compound	space group	case	theory	result
h-BN	P63/mmc	interstitial Co	r²SCAN+rVV10	nearest-neighbour Co–N distance, charge state +1 2.24 Å; nearest-neighbour Co–B distance, charge state 0 2.05 Å; nearest-neighbour Co–B distance, charge state -1 1.92 Å
aluminum nitride (AlN)	-	Co in an interstitial position	DFT (r2SCAN)	nearest-neighbour Co–N distance, charge state +3 2.03 Å; nearest-neighbour Co–N distance, charge state +1 2.06 Å; nearest-neighbour Co–N distance, charge state 0 1.88 Å; nearest-neighbour Co–N distance, charge state -1 1.95 Å
monoclinic GaAl7N8	#8	Co at the Ga position, atomically ordered alloy	DD-RSH-CAM	nearest-neighbour Co–N distance, charge state +1 1.88 Å; Co off-site displacement, q = +1 0.02 Å; nearest-neighbour Co–N distance, charge state 0 1.93 Å; Co off-site displacement, q = 0 0.03 Å; nearest-neighbour Co–N distance, charge state -1 2.03 Å; Co off-site displacement, q = -1 0.00 Å
YAl3N4	Cm	Co on Y's site, an ordered alloy	DD-RSH-CAM	nearest-neighbour Co–N distance, charge state -1 2.01 Å; Co off-site displacement, q = -1 0.06 Å
gallium nitride (GaN)	-	Co at the Ga position	DD-RSH-CAM	nearest-neighbour Co–N distance, charge state 0 1.94 Å; Co off-site displacement, q = 0 0.02 Å; nearest-neighbour Co–N distance, charge state -1 2.02 Å; Co off-site displacement, q = -1 0.00 Å
monoclinic ScAl7N8	#8	Co at the Al position, atomically ordered alloy, substitution at the 2a Wyckoff site, 4 neighbouring N atoms, average site–N distance 1.91 Å	DD-RSH-CAM	nearest-neighbour Co–N distance, charge state -1 2.03 Å; Co off-site displacement, q = -1 0.04 Å